Simulation summary

Calculations on tetragonal ThOsSi3 (I4mm) with LDA yield a density of states within about 0.4 eV of the Fermi level of 0.382 states/eV per atom. With PET-OMat-S (machine-learned potential), we obtain for rhombohedral NiGaO3 (R-3) a bulk modulus of 157 GPa. Calculations on tetragonal Mn4Co5Ni (P4/mmm) with PBEsol+DMFT yield a calculated band gap of 0.00 eV. Calculations on Nb-site vanadium (16-fold site) in rhombohedral Be3Nb (R-3m) (1 in 12) with HSE06 yield a density of states within about 0.4 eV of the Fermi level of 0.218 states/eV per atom. Calculations on the monoclinic Sc2NO (110) surface (C2/c) (9.5 Å film) with LDA yield a work function of 2.71 eV. Calculations on Y6Ru5Ag (Immm) with r2SCAN yield a volume of 20.1 Å³/atom. With r2SCAN, we obtain for the (101) surface of La5Ga4Al (P4/mmm) (10.9 Å film) a density of states within about 0.2 eV of the Fermi level of 0.748 states/eV per atom. With optB88-vdW, we obtain for the trigonal NiAu2Sb6 (11-20) surface (P-31m) (6.8 Å film) an ionization potential of 4.92 eV. Calculations on K-site Ba (Ba_K) (site 1 of 2) in trigonal K3Ta2PbO9 (P-3m1) (1 in 6) with HSE06 yield a density of states within about 0.4 eV of the Fermi level of 0.328 states/eV per atom. Calculations on rhombohedral Ca3Cu7MgZn (R3m) with PBEsol yield a formation energy of -0.11 eV/atom. With HSEsol, we obtain for the tetragonal Pd8Au (100) surface (I4/mmm) (4.1 Å film) a density of states within about 0.2 eV of the Fermi level of 1.067 states/eV per atom. With PBEsol, we obtain for a neutral S vacancy defect (Vac_S) in hexagonal Ti4InN2S (P-6m2) (32-atom cell, from the pure elements) a formation energy of 3.43 eV.